1. cubic HfRhRuZr (space group F-43m), (110) surface plane, slab thickness = 9.1 Å: HLE17 work function 4.42 eV
2. rhombohedral O₃SbY (space group R3m): WC (remark: doubtful: it includes the strain energy of another functional's geometry) energy of formation -2.46 eV per atom
3. orthorhombic Ag₂O₄P (space group Fddd): PBEsol lattice constant a 5.270 Å, lattice constant b 11.80 Å, lattice constant c 11.81 Å
4. tetragonal Bi₂Mg₁₀NiRh₇ (space group I4/mmm), pair in the far arrangement: r2SCAN density of states within about 0.4 eV of the Fermi level 0.448 states/eV per atom
5. tetragonal Ga₃Ni₄SiY₂ (space group P-4m2), Ni_Ga⁰ center (4-fold site), supercell of 30 atoms: r2SCAN mean outward shift of the defect site's first shell of neighbours -0.026 Å, largest shift of a host atom 0.188 Å
6. tetragonal AlMnPt₂ (space group P4/mmm), (110) surface plane, slab thickness = 8.0 Å: LDA (remark: not the ground state; doubtful) density of states within about 0.2 eV of the Fermi level 0.544 states/eV per atom
7. A15 PdTi₃, Ag_Pd center, site fraction 1/8: r2SCAN substitution energy 1.45 eV
8. zeta-Cu₁₀Sn₃ (space group P6₃/m), Al_Sn center, site fraction 1/6: MS0 (remark: doubtful) density of states within about 0.4 eV of the Fermi level 0.222 states/eV per atom